a mean-field microkinetic model on RPBE//rev-vdW-DF2 (worse than guessing on published processes) predicts that Mo thermal ALD on Mo(110) (precursor: Mo(C5H5)2H2, reactant: H₂O₂) (doses: 10 Pa for 2 s then 100 Pa for 10 s, with 5 s purges) (remark: this model missed its lab check; the model has no sink for the precursor's carbon, so any that stays limits growth; saturation is unsure, as dense layers rebuild the surface; no growth of Mo, with solid Mo4O11 favoured; that may be false, as this functional puts deposition too far uphill) has a net Mo growth per cycle (100 °C) of 0.00 atoms/nm².